DFT results

According to r²SCAN, a neutral aluminum-on-copper antisite (Al_Cu) (next to 7 Al and 5 Cu) in Al4Cu3 [C2/m] (35-atom simulation cell) has a density of electronic states g(E) within roughly 0.4 eV on either side of the Fermi level of 0.325 states/eV per atom.
According to r²SCAN, shandite Ni3S2Sn2 (remark: doubtful) has a density of electronic states g(E) within roughly 0.4 eV on either side of the Fermi level of 0.430 states/eV per atom.
According to PW91, a substitutional bismuth impurity at the silicon site (Bi_Si) in C2NbSi [P63mc] (substituted fraction x = 1/8) has a density of electronic states g(E) within roughly 0.4 eV on either side of the Fermi level of 0.383 states/eV per atom.
According to LDA, the (100) surface of IrPtSi2 [Pmn21] (3.5 Å film) has a density of electronic states g(E) within roughly 0.4 eV on either side of the Fermi level of 0.601 states/eV per atom.
At the PBEsol level, Al3Cu [Pm-3m] shows a density of electronic states g(E) within roughly 0.4 eV on either side of the Fermi level of 0.358 states/eV per atom, a Drude plasma energy ħω_p averaged over directions of 10.54 eV and an orientation-averaged ρλ product of 6.076 10⁻¹⁶ Ω m².
At the LDA level, Hf8Zr4Al3Ga [Fmm2] shows a density of electronic states g(E) within roughly 0.4 eV on either side of the Fermi level of 0.908 states/eV per atom and a ΔH_mix relative to Hf2ZrAl (Pmm2) and Hf2ZrGa (Pmm2) of 0.392 meV/atom.
According to r²SCAN, O4WZr [F222] has a density of electronic states g(E) within roughly 0.4 eV on either side of the Fermi level of 0.446 states/eV per atom.
According to PBEsol, a substitutional platinum impurity at the ruthenium site (Pt_Ru) in Al2CoRu [I4/mmm] (12.5% Pt-doped) (remark: doubtful) has a density of electronic states g(E) within roughly 0.4 eV on either side of the Fermi level of 0.411 states/eV per atom.
According to LDA, Ga2NP [P3m1] has a density of electronic states g(E) within roughly 0.4 eV on either side of the Fermi level of 0.075 states/eV per atom.
According to PBE+D3(BJ), a substitutional bismuth impurity at the tellurium site (Bi_Te) (2-fold site) in SSb2Te2 [C2/m] (25% Bi-doped) has a density of electronic states g(E) within roughly 0.4 eV on either side of the Fermi level of 0.205 states/eV per atom.
At the PBEsol level, a substitutional lithium impurity at the copper site (Li_Cu) in Al4CuRh [I422] (substituted fraction x = 1/4) shows a density of electronic states g(E) within roughly 0.4 eV on either side of the Fermi level of 0.409 states/eV per atom.
At the PBE level, a neutral Te vacancy (site 3 of 4) in Pt3Se2Te4 [Cm] (27-atom cell) (remark: doubtful: the average over energy may be far from the value at the Fermi level itself, and can even change the other way) shows a density of electronic states g(E) within roughly 0.4 eV on either side of the Fermi level of 0.415 states/eV per atom.
At the PBEsol level, N3Ti2Zr [I4/mmm] shows a density of electronic states g(E) within roughly 0.4 eV on either side of the Fermi level of 0.397 states/eV per atom.
At the PBEsol level, a substitutional selenium impurity at the sulfur site (Se_S) in S4V5 [I4/m] (substituted fraction x = 1/12) shows a density of electronic states g(E) within roughly 0.4 eV on either side of the Fermi level of 0.623 states/eV per atom.
At the PBEsol level, a neutral lithium vacancy defect (Vac_Li) in Cu3Li [I4/mmm] (32-atom simulation cell) (remark: doubtful) shows a density of electronic states g(E) within roughly 0.4 eV on either side of the Fermi level of 0.316 states/eV per atom.
At the PBEsol level, a nanosheet of NbPdS6Ta shows a density of electronic states g(E) within roughly 0.4 eV on either side of the Fermi level of 0.159 states/eV per atom and an enthalpy of mixing from the two-dimensional end members Ta2PdS6 and Nb2PdS6 of the same structure type of -0.097 meV/atom.